First-principles data

compound & symmetry & system & method & result \\
\hline
CdAlS2Cl & P2/m & at 3 GPa & HSE06@PBE & theoretical minimum vertical band gap 2.650 eV \\
Li4Cd2CS2 & P4/mmm & - & r²SCAN & density of electronic states g(E) within roughly 0.2 eV on either side of the Fermi level 0.277 states/eV per atom \\